Computed values

Zr₂TiPt [P4/mmm, no. 123]
functional: EAM (force field)
bulk elastic modulus: 126 GPa

Hf₃Zn [P4/mmm, no. 123]
functional: HSE
bulk elastic modulus: 112 GPa